Simulation summary

wurtzite indium nitride (No. 186), biaxially strained by +1.5% in the (10-10) plane
functional: GGA-PBEsol
lattice constant c: 5.802 angstrom
density ρ: 6.790 g/cm^3
⟨dNN⟩: 2.165 angstrom
shortest In nearest-neighbour distance: 2.165 angstrom
largest In–ligand distance in the first coordination shell: 2.181 angstrom
strain component in the direction normal to (10-10): -1.335 %
lab value: unstrained InN (P63mc): a = 3.548, c = 5.703 Å; unstrained InN (wurtzite, P63mc): density = 6.88 g/cm³ (300 K)